Simulation summary

Calculations on AgGe2Zr (P4/nmm, No. 129) with HSE06 yield an average volume per atom of 18.0 Å³ per atom.